Simulation summary

r2SCAN meta-GGA gives Ce₆B₂C₃Br₃ (space group P2/m) a PDOS(EF) of cerium 5d orbitals per eV per atom of Ce of 0.38, a PDOS(EF) of cerium 4f orbitals per eV per atom of Ce of 0.55, a PDOS(EF) of boron 2p orbitals per eV per atom of B of 0.16, a PDOS(EF) of carbon 2p orbitals per eV per atom of C of 0.054 and a PDOS(EF) of bromine 4p orbitals per eV per atom of Br of 0.019.

r2SCAN+rVV10 predicts that Rb₂Tl₂SnCl₆ (space group C2/m) has a distance to the convex hull of 68 meV atom⁻¹, a cohesive energy of 3.17 eV per atom, a ρ of 4.04 g/cc and a heat of formation with spin-orbit effects included of -1.527 eV per atom.

r2SCAN meta-GGA predicts that Hf2Zr2Pd (space group C2/m) has an average volume per atom of 20.7 Å3/atom.

r2SCAN meta-GGA predicts that ordered Hf₀.₅Zr₀.₅Ge₂ (space group Amm2) has a single-crystal elastic constant C44 of 75.8 GPa, a single-crystal elastic constant C55 of 78.5 GPa and a single-crystal elastic constant C66 of 106 GPa.